We ran r²SCAN+rVV10 on Y₂PSe (space group #123) and found that its plasma frequency along the a axis is 4.94 eV, its b-axis plasma energy ħω_p is 4.94 eV, its ħω_p,c is 5.14 eV and its free-carrier plasma frequency along the direction where it is highest is 5.14 eV. We ran r²SCAN+rVV10 on LiCaTiWO₆ (space group #146) and found that its plasma frequency along the a axis is 3.50 eV, its b-axis plasma energy ħω_p is 3.50 eV, its ħω_p,c is 3.71 eV and its free-carrier plasma frequency along the direction where it is highest is 3.71 eV. We ran r²SCAN+rVV10 on In3SbTe2 (space group Immm) and found that its plasma frequency along the a axis is 5.69 eV, its b-axis plasma energy ħω_p is 6.29 eV, its ħω_p,c is 5.45 eV and its free-carrier plasma frequency along the direction where it is highest is 6.29 eV. When SbI₄ (space group #215) is calculated with r²SCAN+rVV10, the plasma frequency along the a axis is 2.44 eV, the b-axis plasma energy ħω_p is 2.44 eV, the ħω_p,c is 2.44 eV and the free-carrier plasma frequency along the direction where it is highest is 2.44 eV. When KMoO3 (space group Pm-3m) is calculated with r²SCAN+rVV10, the plasma frequency along the a axis is 5.14 eV, the b-axis plasma energy ħω_p is 5.14 eV, the ħω_p,c is 5.14 eV and the free-carrier plasma frequency along the direction where it is highest is 5.14 eV. When Cu₄S₅ (space group #160) is calculated with r²SCAN+rVV10, the plasma frequency along the a axis is 4.08 eV, the b-axis plasma energy ħω_p is 4.08 eV, the ħω_p,c is 1.56 eV and the free-carrier plasma frequency along the direction where it is highest is 4.08 eV. When Cu2Ag2Sn (space group R-3m) is calculated with r²SCAN+rVV10, the plasma frequency along the a axis is 8.23 eV, the b-axis plasma energy ħω_p is 8.23 eV, the ħω_p,c is 6.45 eV and the free-carrier plasma frequency along the direction where it is highest is 8.23 eV. When Ge₃SbTe₂ (space group #164) is calculated with r²SCAN+rVV10, the plasma frequency along the a axis is 6.64 eV, the b-axis plasma energy ħω_p is 6.64 eV, the ħω_p,c is 6.20 eV and the free-carrier plasma frequency along the direction where it is highest is 6.64 eV. When SbO₂ (space group #60) is calculated with r²SCAN+rVV10, the plasma frequency along the a axis is 3.68 eV, the b-axis plasma energy ħω_p is 2.03 eV, the ħω_p,c is 2.28 eV and the free-carrier plasma frequency along the direction where it is highest is 3.68 eV. When InGa5N4 (space group P3m1) is calculated with r²SCAN, the plasma frequency along the a axis is 5.20 eV, the b-axis plasma energy ħω_p is 5.20 eV and the ħω_p,c is 0.37 eV. We ran r²SCAN+rVV10 on NaBi (space group P4/mmm) and found that its plasma frequency along the a axis is 9.17 eV, its b-axis plasma energy ħω_p is 9.17 eV, its ħω_p,c is 3.52 eV and its free-carrier plasma frequency along the direction where it is highest is 9.17 eV. We ran r²SCAN+rVV10 on Sn₂As (space group #164) and found that its plasma frequency along the a axis is 8.31 eV, its b-axis plasma energy ħω_p is 8.31 eV, its ħω_p,c is 9.21 eV and its free-carrier plasma frequency along the direction where it is highest is 9.21 eV. We ran r²SCAN+rVV10 on SnBiSb2 (space group R-3m) and found that its plasma frequency along the a axis is 8.27 eV, its b-axis plasma energy ħω_p is 8.27 eV, its ħω_p,c is 8.67 eV and its free-carrier plasma frequency along the direction where it is highest is 8.67 eV. We ran r²SCAN+rVV10 on Sc2SbTe (space group P63/mmc) and found that its plasma frequency along the a axis is 3.64 eV, its b-axis plasma energy ħω_p is 3.64 eV, its ħω_p,c is 2.04 eV and its free-carrier plasma frequency along the direction where it is highest is 3.64 eV. When Ti3Ta (space group Fm-3m) is calculated with r²SCAN+rVV10, the plasma frequency along the a axis is 4.92 eV, the b-axis plasma energy ħω_p is 4.92 eV, the ħω_p,c is 4.92 eV and the free-carrier plasma frequency along the direction where it is highest is 4.92 eV. We ran r²SCAN+rVV10 on Ag2HgZn2 (space group P4/mbm) and found that its plasma frequency along the a axis is 6.08 eV, its b-axis plasma energy ħω_p is 6.08 eV, its ħω_p,c is 6.03 eV and its free-carrier plasma frequency along the direction where it is highest is 6.08 eV.